DFT results

With r2SCAN meta-GGA, we obtain for Ni4GeSi3 (P21/m) an average QTAIM charge of Ni of -0.42 e, an average QTAIM charge of Ge of 0.18 e and an average QTAIM charge of Si of 0.49 e.
Calculations on FeBa2TeO6 (C2/m) with r2SCAN+U yield an average QTAIM charge of Ba of 1.62 e, an average QTAIM charge of Fe of 1.46 e, an average QTAIM charge of Te of 3.37 e and an average QTAIM charge of O of -1.35 e.
Calculations on ZnRb3H5 (I4/mcm) with r2SCAN meta-GGA yield an average QTAIM charge of Rb of 0.80 e, an average QTAIM charge of Zn of 0.59 e and an average QTAIM charge of H of -0.60 e.
With r2SCAN meta-GGA, we obtain for Rh9Y4Si5 (R-3m) an average QTAIM charge of Y of 1.73 e, an average QTAIM charge of Rh of -1.06 e and an average QTAIM charge of Si of 0.53 e.
Calculations on In2Au4CuSr (R-3m) with r2SCAN meta-GGA yield an average QTAIM charge of Sr of 1.46 e, an average QTAIM charge of Cu of 0.33 e, an average QTAIM charge of Au of -0.78 e and an average QTAIM charge of In of 0.67 e.
Calculations on La2Ni4PtAs3 (P-4m2) with r2SCAN meta-GGA yield an average QTAIM charge of La of 1.59 e, an average QTAIM charge of Ni of -0.09 e, an average QTAIM charge of Pt of -0.85 e and an average QTAIM charge of As of -0.66 e.
Calculations on BiBaF6 (P42/mcm) with r2SCAN meta-GGA yield an average QTAIM charge of Ba of 1.77 e, an average QTAIM charge of Bi of 2.58 e and an average QTAIM charge of F of -0.73 e.
With r2SCAN meta-GGA, we obtain for Ir4VMg3 (P4/mmm) an average QTAIM charge of Mg of 1.62 e, an average QTAIM charge of V of 1.37 e and an average QTAIM charge of Ir of -1.56 e.
Calculations on AlZnZr2 (Cmmm) with r2SCAN meta-GGA yield an average QTAIM charge of Zr of 0.88 e, an average QTAIM charge of Zn of -0.93 e and an average QTAIM charge of Al of -0.84 e.
Calculations on C14H10N2O (P-1) with r2SCAN+rVV10 yield an average QTAIM charge of C of 0.19 e, an average QTAIM charge of H of 0.12 e, an average QTAIM charge of O of -1.26 e and an average QTAIM charge of N of -1.33 e.
Calculations on HfAg2RbCsTe4 (P2) with r2SCAN+rVV10 yield an average QTAIM charge of Cs of 0.77 e, an average QTAIM charge of Rb of 0.81 e, an average QTAIM charge of Ag of 0.04 e, an average QTAIM charge of Hf of 1.72 e and an average QTAIM charge of Te of -0.85 e.
With r2SCAN meta-GGA, we obtain for Al2Ag4Y3 (C2/m) an average QTAIM charge of Y of 1.68 e, an average QTAIM charge of Ag of -1.45 e and an average QTAIM charge of Al of 0.38 e.
Calculations on Nd3Co13B2 (P6/mmm) with r2SCAN meta-GGA yield an average QTAIM charge of Nd of 1.45 e, an average QTAIM charge of Co of -0.25 e and an average QTAIM charge of B of -0.53 e.
Calculations on Ga2GeAt6 (R3) with r2SCAN+rVV10 yield an average QTAIM charge of Ga of 0.59 e, an average QTAIM charge of Ge of 0.60 e and an average QTAIM charge of At of -0.30 e.
With r2SCAN meta-GGA, we obtain for ThCrS3 (Pnma) an average QTAIM charge of Cr of 1.21 e, an average QTAIM charge of Th of 2.38 e and an average QTAIM charge of S of -1.20 e.
Calculations on Mn4La2Sr2O11 (I4/mmm) with r2SCAN+U yield an average QTAIM charge of Sr of 1.61 e, an average QTAIM charge of La of 2.17 e, an average QTAIM charge of Mn of 1.75 e and an average QTAIM charge of O of -1.32 e.
With r2SCAN meta-GGA, we obtain for Hf6O (P-31m) an average QTAIM charge of Hf of 0.25 e and an average QTAIM charge of O of -1.52 e.
Calculations on ScNi2SbO6 (R3) with r2SCAN+U yield an average QTAIM charge of Ni of 1.32 e, an average QTAIM charge of Sc of 2.14 e, an average QTAIM charge of Sb of 3.05 e and an average QTAIM charge of O of -1.30 e.
With r2SCAN meta-GGA, we obtain for Ag2Pd3Y3 (P63/mcm) an average QTAIM charge of Y of 1.62 e, an average QTAIM charge of Pd of -1.43 e and an average QTAIM charge of Ag of -0.29 e.
Calculations on SnIn2La3 (P-3m1) with r2SCAN meta-GGA yield an average QTAIM charge of La of 1.22 e, an average QTAIM charge of In of -1.04 e and an average QTAIM charge of Sn of -1.60 e.
With r2SCAN meta-GGA, we obtain for Ba3Si3ON5Cl (Cc) an average QTAIM charge of Ba of 1.51 e, an average QTAIM charge of Si of 3.19 e, an average QTAIM charge of O of -1.70 e, an average QTAIM charge of N of -2.32 e and an average QTAIM charge of Cl of -0.80 e.
Calculations on Ga3Cu4 (R-3) with r2SCAN meta-GGA yield an average QTAIM charge of Cu of -0.13 e and an average QTAIM charge of Ga of 0.18 e.
Calculations on ordered FeSe1.5S0.5 (Pm) with r2SCAN meta-GGA yield an average QTAIM charge of Fe of 0.67 e, an average QTAIM charge of Se of -0.27 e and an average QTAIM charge of S of -0.53 e.
Calculations on Ga3AgPt12 (P4/mmm) with r2SCAN meta-GGA yield an average QTAIM charge of Pt of -0.28 e, an average QTAIM charge of Ag of 0.33 e and an average QTAIM charge of Ga of 1.02 e.
With r2SCAN+rVV10, we obtain for C7H19Cl2IrOP2 (Pc) an average QTAIM charge of Ir of 0.60 e, an average QTAIM charge of H of 0.05 e, an average QTAIM charge of C of -0.45 e, an average QTAIM charge of P of 2.00 e, an average QTAIM charge of O of -1.20 e and an average QTAIM charge of Cl of -0.62 e.
With r2SCAN meta-GGA, we obtain for MnB2H8 (I41/acd) an average QTAIM charge of Mn of 1.40 e, an average QTAIM charge of B of 1.77 e and an average QTAIM charge of H of -0.62 e.
Calculations on Fe(C4H4N8)(SCN)2·2H2O (P-1) with r2SCAN+rVV10 yield an average QTAIM charge of Fe of 1.41 e, an average QTAIM charge of C of 0.89 e, an average QTAIM charge of O of -1.19 e, an average QTAIM charge of N of -0.78 e, an average QTAIM charge of H of 0.40 e and an average QTAIM charge of S of 0.15 e.
Calculations on In2CuSbO6 (R3) with r2SCAN meta-GGA yield an average QTAIM charge of Cu of 0.75 e, an average QTAIM charge of In of 1.98 e, an average QTAIM charge of Sb of 2.97 e and an average QTAIM charge of O of -1.28 e.
With r2SCAN meta-GGA, we obtain for In2La3Sr (Pmm2) an average QTAIM charge of Sr of 1.13 e, an average QTAIM charge of La of 0.94 e and an average QTAIM charge of In of -1.98 e.
With r2SCAN meta-GGA, we obtain for Au3PtSc4 (Pmm2) an average QTAIM charge of Sc of 1.65 e, an average QTAIM charge of Pt of -1.82 e and an average QTAIM charge of Au of -1.60 e.
Calculations on Na3Cr3VSe8 (R-3m) with r2SCAN meta-GGA yield an average QTAIM charge of Na of 0.86 e, an average QTAIM charge of Cr of 1.28 e, an average QTAIM charge of V of 1.48 e and an average QTAIM charge of Se of -0.98 e.
Calculations on Al2CaSr2P4 (C2/m) with r2SCAN meta-GGA yield an average QTAIM charge of Sr of 1.46 e, an average QTAIM charge of Ca of 1.42 e, an average QTAIM charge of Al of 2.12 e and an average QTAIM charge of P of -2.14 e.